Computed values

Mn<sub>3</sub>GaC<sub>2</sub> in P6<sub>3</sub>/mmc by r²SCAN -> formation energy -0.09 eV/atom
Co2Ni2Cu in I4/mmm by r²SCAN -> volume 10.8 Å³/atom
NaCe2Y5Th2N10 in P3m1, compare: mixture by RPBE against the same mixture relaxed again -> energy in RPBE above the mixture of its competing phases 61 meV per atom
RbKSe in F-43m by r²SCAN -> volume 40.8 Å³/atom
BiK₂RbSe₃ in P2₁3 by G₀W₀@r2SCAN (with r2SCAN's spin-orbit coupling added) -> calculated least direct gap by G0W0 with spin-orbit coupling 3.42 eV, calculated excess of the least direct gap over the band gap by G0W0 with spin-orbit coupling 0.04 eV
Co<sub>4</sub>Ni<sub>16</sub>OsPt<sub>19</sub> in I4/m by r²SCAN -> formation energy -0.11 eV/atom
KBa<sub>2</sub>Pu<sub>2</sub>O<sub>6</sub>F(1 0 0) slab in Cmc2<sub>1</sub>, slab: large by the study of adsorption in HSE06+D4 (starting from r2SCAN+rVV10's structures) -> adsorption energy of CO by HSE06+D4 -0.94 eV
La<sub>24</sub>AcAs<sub>23</sub> in I4/mmm by r2SCAN+rVV10 -> formation energy -1.45 eV/atom
ThAl<sub>4</sub>C<sub>4</sub> in I4 by the study of doping limits (r2SCAN, against HSE06's band edges) -> n-type doping limit below the conduction-band bottom -1.25 eV
Mg<sub>2</sub>PdCu in Fm-3m by r²SCAN -> net magnetic moment 0.00 μB/atom
Nb<sub>9</sub>O<sub>21</sub>(AsO<sub>4</sub>) in I-4 by r²SCAN -> calculated band gap 2.72 eV
Zr<sub>3</sub>TeO<sub>8</sub> in Pc by r²SCAN -> volume 12.4 Å³/atom
cubic spinel Li<sub>2</sub>ZnTi<sub>3</sub>O<sub>8</sub> by GGA-PBEsol -> net magnetic moment 0.00 μB/atom
Hf<sub>2</sub>TaO<sub>2</sub>N<sub>3</sub> in Cmcm by HSE -> net magnetic moment 0.00 μB/atom
Ca3ZrTi2N6 in Pmmn by r²SCAN -> shear modulus 41 GPa, Young's modulus 110 GPa
Bi2Pd3S6 in P-3m1 by the study of doping limits (r2SCAN, against HSE06's band edges) -> p-type doping limit above the valence-band top 0.59 eV, n-type doping limit below the conduction-band bottom -0.45 eV